Calculated properties

[r2SCAN meta-GGA] Hf8Zr7TcO32 [P1, No. 1]: density = 8.21 g/cm³, energy above competing phases = 37 meV/atom, cohesive energy = 7.52 eV/atom
[HSE06 hybrid DFT] BiWSbO6 [C2]: calculated band gap = 3.08 eV
[r2SCAN+rVV10] La4Bi3Te [I4/mmm, No. 139]: shear modulus = 31 GPa, Young's modulus = 79 GPa
[r2SCAN meta-GGA] Sc6Cu2O(110) surface [P21/c, No. 14]: work function = 3.22 eV
[r2SCAN+rVV10] ZnInAsSe [R3m, No. 160]: volume = 25.5 Å³ per atom
[r2SCAN meta-GGA] Pr6GeN4 [Cmcm, No. 63]: bulk modulus = 98 GPa
[r2SCAN meta-GGA] Li3TaO4 [P2/c, No. 13]: electronic permittivity by r2SCAN = 3.57
[r2SCAN meta-GGA] Li3GaGeO5 [Pna21, No. 33]: calculated band gap = 4.14 eV
[r2SCAN meta-GGA] Ti7Nb8SnC16 [P-1]: shear modulus = 194 GPa, Young's modulus = 472 GPa
[r2SCAN meta-GGA] Ti2TaSi2 [P4/mbm], (111) surface: surface energy = 2.46 J/m²
[r2SCAN meta-GGA] MgCd4O5(001) surface [I4/m, No. 87]: surface energy = 0.78 J/m²
[r2SCAN+rVV10] Li3Y5S8 [R-3m]: shear modulus = 45 GPa, Young's modulus = 110 GPa
[r2SCAN+rVV10] Ra2WO5 [Pnma, No. 62]: shear modulus = 48 GPa, Young's modulus = 123 GPa
[DFT (PBEsol)] Ti6CO2(0001) surface [P-31m, No. 162]: work function = 4.08 eV
[r2SCAN meta-GGA] Ba2Hf3O8 [C2/m, No. 12]: density = 7.31 g/cm³, energy above competing phases = 104 meV/atom, cohesive energy = 7.11 eV/atom
[r2SCAN meta-GGA] TbLu(10-11) surface [P-6m2, No. 187]: surface energy = 1.08 J/m²
[r2SCAN meta-GGA] Mg17GaAl11 [Cm]: formation energy = -0.03 eV per atom
[r2SCAN meta-GGA] Zr2Si [I4/mcm, No. 140]: density = 6.01 g/cm³, energy above competing phases = -46 meV/atom, cohesive energy = 6.18 eV/atom, states at Fermi level = 0.44 per eV per atom [lab value: density = 6 g/cm³ (C16)]
[RPBE] In3SbSe2 [Immm], (103) surface: adsorption energy of OH by RPBE = 0.30 eV
[r2SCAN meta-GGA] Ba2PbSb2O8 [R-3m, No. 166]: density = 6.36 g/cm³, energy above competing phases = 140 meV/atom, cohesive energy = 4.64 eV/atom
[r2SCAN+rVV10] HfZr4O [C2/c, No. 15]: density = 7.92 g/cm³, energy above competing phases = 26 meV/atom, cohesive energy = 6.60 eV/atom, states at Fermi level = 0.49 per eV per atom
[r2SCAN meta-GGA] ZrTa2C3 [P-3m1]: mean surface energy of the equilibrium shape = 1.73 J/m², share of the equilibrium shape on its main form of face = 100 %, flatness of the equilibrium shape = 1, elongation of the equilibrium shape = 1, sphericity of the equilibrium shape = 0.81, formation energy of a 5 nm particle = -0.634 eV per atom
[r2SCAN meta-GGA] LaPd2Ge2 [I4/mmm]: bulk modulus = 114 GPa
[HSEsol] Cs10NbAsS8Cl4 [Imm2]: calculated band gap with spin-orbit coupling = 3.55 eV, density = 3.35 g/cm³, energy above competing phases = 51 meV/atom